DFT results

With r2SCAN+rVV10, we obtain for Nb2LaSi2C [P4/mmm] a maximum niobium-93 nuclear quadrupole resonance (NQR) line frequency of 23.30 MHz.